formula & space group & case & functional & remark & result \\
\hline
NaIn$_2$I$_3$ & Immm & - & GAM & - & volume 44.9 Å³/atom \\
Sc$_7$BiO$_4$S$_8$ & I4mm & - & HSE06 hybrid DFT & doubtful & calculated smallest direct gap 0.901 eV \\
3R-CaGe$_2$ & - & - & r2SCAN meta-GGA & - & bulk modulus 57 GPa \\
antiperovskite FeCo$_3$N & - & +2.4% strain along the [110] axis, no transverse cell relaxation & DFT-LDA & - & net magnetic moment 1.45 μB/atom \\
CuTa$_2$O$_6$ & Cmmm & - & DFT (PBEsol) & - & density of states within about 0.4 eV of the Fermi level 0.263 states/eV per atom; spin polarisation near the Fermi level -75.40 %; largest spin moment on one atom 0.622 μB \\
Zr$_2$TiCo$_2$Si$_3$ & Cmc2$_1$ & biaxially strained by +2% in the (001) plane & BEEF-vdW & - & density of states within about 0.4 eV of the Fermi level 0.817 states/eV per atom \\
K$_2$LiScBr$_6$ & I4/m & biaxially strained by +1.5% in the (001) plane & HSE06 hybrid DFT & - & lattice constant a 7.511 Å; lattice constant c 10.85 Å; density 3.308 g/cm³; mean distance to the nearest neighbour 2.819 Å; shortest distance from Br to its first shell of neighbours 2.651 Å; longest distance from Br to its first shell of neighbours 2.778 Å \\
Ca$_2$ScAgS$_4$ & P2/m & -1.2% uniaxial deformation along [100] & r2SCAN meta-GGA & doubtful & mean electron effective mass 0.62 m_e \\
AuBiAs & P213 & - & r2SCAN+SOC & - & volume 24.1 Å³/atom \\
ScCuAlSn & Pmmm & - & HSE06 hybrid DFT & - & calculated band gap 0.00 eV \\
PtHg8 & I4/mmm & - & DFT (PBEsol) & without LO-TO splitting & highest zone-center phonon frequency 92 cm-1 \\
D022 VNi$_3$ & - & - & HSE06 hybrid DFT & - & calculated band gap 0.00 eV \\
Be$_2$SSe & I$\bar{4}$2d & biaxially strained by -3% in the (100) plane & PBEsol+D3(BJ) & - & volume 14.5 Å³/atom \\
Sn4ZnTe5 & R-3m & - & PET-OMat-S (machine-learned potential) & - & elastic constant C11 44.34 GPa; elastic constant C12 42.77 GPa; elastic constant C13 32.76 GPa; elastic constant C33 59.64 GPa; elastic constant C44 9.15 GPa \\
Hg2SiTe4 & I-42m & - & SG4 & - & lowest optical phonon at the zone centre (negative if imaginary) 34.67 cm⁻¹ \\
Cd$_5$Zn$_2$Se$_2$Te$_5$ & R3m & - & Stillinger-Weber (force field) & without LO-TO splitting & highest zone-center phonon frequency 284 cm-1 \\
ZrTaNi$_2$Au$_2$Al$_2$ & P3m1 & - & MS-PBEl & - & density of states within about 0.2 eV of the Fermi level 0.427 states/eV per atom \\
MgLa$_2$ZrO$_6$ & R$\bar{3}$ & biaxially strained by +0.5% in the (0001) plane & GAM & - & hole mass (harmonic mean over directions) 1.207 m_e; energy relative to the unstrained cell 0.356 meV/atom; mean in-plane stress, positive in tension 1.543 GPa \\
In4Sb3Se & Pmm2 & - & PET-OMat-S (machine-learned potential) & without LO-TO splitting & highest zone-center phonon frequency 140 cm-1 \\
WCo4Pt & F-43m & - & TM & - & density of states within about 0.2 eV of the Fermi level 1.504 states/eV per atom; spin polarisation near the Fermi level -56.50 %; largest spin moment on one atom 1.381 μB \\
IrCoNi$_2$Si$_8$ & R$\bar{3}$m & at p = 6 GPa & r2SCAN meta-GGA & - & density of states within about 0.4 eV of the Fermi level 0.172 states/eV per atom \\
Sr$_2$Sb$_2$O$_7$ & Cmcm & - & WC & doubtful: it includes the strain energy of another functional's geometry & formation energy -1.98 eV/atom \\
CdO & Fm-3m & - & rev-vdW-DF2 & doubtful: two programs disagree under rev-vdW-DF2 & Poisson's ratio (Hill average) 0.342 \\
MgP$_2$O$_6$ & P$\bar{3}$1m & - & vdW-DF2 & - & elastic constant C33 226.6 GPa; elastic constant C44 66.29 GPa; Poisson's ratio (Hill average) 0.229; longitudinal speed of sound in a polycrystal 9.055 km/s; transverse speed of sound in a polycrystal 5.368 km/s; elastic Debye temperature 845.7 K \\